[HSE06] Ta3VO10 in P1: calculated energy gap = 3.40 eV
[r2SCAN+SOC] Zr5Sn3S in P63/mcm, neutral Zr vacancy (8-fold site), 36-atom cell, from the pure elements (remark: doubtful: it includes the strain energy of another functional's geometry): formation energy = 2.70 eV
[HSE06] trigonal Pd2P in P31m, zinc substitutional on palladium (ZnPd) (11-fold site), 1 out of 18: average DOS within approximately ±0.4 eV of the Fermi level = 0.374 states/eV per atom
[r2SCAN] chalcopyrite ZnSnAs2, calcium substitutional on zinc (CaZn), 1 out of 8: cell parameter a = 5.932 Å, cell length c = 11.86 Å, ⟨d_NN⟩ (dopant site, 4-fold coordination) = 2.768 Å, ΔV_atom/V_atom = 3.122 %
[HSE06] PdPt2Sb2 in R-3m, Ga substituting for Sb, 1 in 14 (remark: doubtful): ΔE_sub = 0.04 eV
[HSE06] rhombohedral Bi2AsTe in R-3m, (10-10) facet, 5.2 Å thick layer (remark: doubtful: it includes the strain energy of another functional's geometry): surface energy per unit area = 0.18 J/m2
[HSE06] rhombohedral Ti2NAs in R3m, (11-20) facet, 4.7 Å thick layer: calculated minimum direct energy gap = 0.403 eV
[r2SCAN] hexagonal RuCo2Ni in P-6m2, (11-20) facet, 7.7 Å thick layer: net magnetic moment μ = 1.40 Bohr magnetons per atom
[r2SCAN] monoclinic Cd5BeS3Te3 in Cm: cell parameter a = 16.09 Å, unit-cell edge length b = 4.301 Å, cell length c = 9.954 Å, ρ_calc = 5.244 g cm⁻³, avg. NN distance r_NN = 2.496 Å, conventional-cell β = 105.1 °
[BEEF-vdW] Hf6CoPd2 in Amm2, (010) surface, 20.6 Å film (remark: doubtful: it includes the strain energy of another functional's geometry): surface energy per unit area = 1.53 J/m2
[HISS] MgZnGa4O8 in C2/m, neutral Ga vacancy (6-fold site), 28-atom cell: calculated largest gap near E_F = 2.000 eV, calculated ε(lowest unoccupied) − ε(highest occupied) = 0.000 eV, total spin moment per cell = 3 μB, largest single-site spin moment (m_max) = 0.749 μB; vs expt.: undoped Zn0.5Mg0.5Ga2O4 (alloy, spinel, Fd-3m): band gap = 4.75 eV (single crystal)
[BEEF-vdW] tetragonal HfFeGe in I4/mmm, (001) facet, 19.7 Å thick layer: work function Φ = 3.67 eV
[PBEsol] tetragonal MnPd5Bi in P4/mmm, neutral missing palladium atom (VPd) (10-fold site), periodic cell with 28 atoms: average outward relaxation of the first-neighbor shell around the defect = -0.038 Å, largest displacement of a host atom = 0.075 Å
[PBEsol] tetragonal ordered GaP0.75Sb0.25 in I-42m, (100) facet, 8.4 Å thick layer (remark: doubtful: the cells may differ in a second way, such as a distortion that only some of them made, so their differences needn't come from the stated change): work function Φ = 4.75 eV
[r2SCAN] hexagonal Sc3CoIn3Ge2 in P-62m, (10-10) facet, 6.1 Å thick layer: surface energy per unit area = 1.08 J/m2
[r2SCAN] Ba3SrNb2O9 in P-3m1, Mg substituting for Nb, 1 in 4: total spin moment per cell = 3.001 μB, largest single-site spin moment (m_max) = 0.797 μB
[HSE06] orthorhombic YNiGe3 in Cmmm, (100) facet, 6.1 Å thick layer: work function Φ = 4.34 eV
[PBEsol+DMFT] 2H-CrS2, neutral missing chromium atom (VCr), periodic cell with 24 atoms: largest lasting magnetic moment of any d shell in the paramagnetic regime = 0.763 μB, largest equal-time local magnetic moment of any d shell = 2.041 μB
[r2SCAN] SbSeCl, free-standing 2D crystal (remark: doubtful): VBM depth below vacuum = 6.04 eV
[MACE-MPA-0 (machine-learned potential)] Ca2AgAl7 in P4mm, neutral C interstitial, 40-atom cell, from the pure elements: formation energy = 1.62 eV
[LDA] monoclinic Mg3PdIn in C2/m, (110) facet, 8.3 Å thick layer: calculated energy gap = 0.00 eV
[LDA] U2PN2 in P-3m1: atomic volume = 15.3 A^3/atom
[PET-MAD-S 1.6+D3(BJ) (machine-learned potential)] monoclinic NaAuI3 in C2/m: atomic volume = 34.5 A^3/atom
[LDA] InSiTe3, neutral missing tellurium atom (VTe) in a sheet, periodic cell with 30 atoms (remark: doubtful): VBM depth below vacuum = 5.46 eV